Calculated properties

Calculations on an O atom (bonded to 2 In and 1 Zn at 2.01 to 2.06 Å) in non-crystalline InGaZnO4 (undefected host, quenched structure no. 7) with r2SCAN (remark: such values missed their lab check; a learned potential made the glass) yield a ¹⁷O NMR quadrupolar coupling parameter C_Q of 3.16 MHz and an electric-field-gradient (EFG) asymmetry η of 0.18.